Computed values

1. HgMn4SeTe4 (space group I-4, #82): PBEsol+SOC (remark: not the ground state) calculated band gap 0.00 eV
2. Al2BaSe4 (space group I422, #97): PBE0 calculated band gap 4.91 eV
3. Au6PdAl (space group I4/mmm, #139): HSE06 calculated band gap 0.00 eV
4. Ti5Mg (space group P-6m2, #187), at 10 GPa: r²SCAN+D3(BJ)-ATM calculated band gap 0.00 eV
5. Al2InScN4 (space group C2/m, #12): HSE06 calculated band gap 3.24 eV
6. Lu4N2O3 (space group C2/m, #12): PBE0 calculated band gap 3.85 eV
7. MoN2 (space group P63/mmc, #194), -1.2% uniaxial strain along [11-20]: HSE06 calculated band gap 1.59 eV
8. SrHN (space group Cmcm, #63): WC calculated band gap 1.15 eV
9. ZnCuBa2 (space group R3m, #160): r2SCAN calculated band gap 0.00 eV
10. GaMg2PN4 (space group Pmn21, #31), +1.6% biaxial strain in the (001) plane, other dimensions held: HSE06 calculated band gap 3.79 eV
11. NbLuS3O (space group C2, #5): HSE06 calculated band gap 1.56 eV
12. GaCsS2-mC16: GW (G0W0 from HSE06) calculated band gap 5.28 eV
13. NaBe4P3 (space group R-3m): r²SCAN+rVV10 calculated band gap 1.03 eV
14. Zn2CdMgS4 (space group P-42m, #111), +1% biaxial strain in the (001) plane: MS2 calculated band gap 2.37 eV
15. Zr2N2Te (space group P63/mmc, #194), at 10 GPa: AM05 calculated band gap 0.00 eV
16. TaRhO4 (space group I41md, #109): r²SCAN+rVV10 calculated band gap 1.34 eV